Computed values

RuWNiAl intermetallic in F-43m, no. 216 | DFT (PBEsol) | mean atomic volume: 13.2 Å3/atom